Calculated properties

When one N atom on free-standing graphene with a six-carbon vacancy (one hexagon) functionalized with 6 H atoms, one per rim carbon (at the TS for diffusion through the layer) is calculated with r²SCAN+rVV10 (remark: bonds of the sheet break open), the harmonic frequency of the adsorbate's highest mode (frozen substrate) is 1169 cm^-1, the guest harmonic frequency ω (mode 2 in descending order, sheet held rigid) is 712 cm^-1 and the 3rd highest harmonic normal-mode frequency of the guest with all host atoms frozen is 269 cm^-1.

When one S atom on free-standing monolayer 1H-MoS2 with O in place of one S of the upper face (where it lands from above) is calculated with r²SCAN+rVV10, the harmonic frequency of the adsorbate's highest mode (frozen substrate) is 454 cm^-1 and the guest harmonic frequency ω (mode 2 in descending order, sheet held rigid) is 111 cm^-1.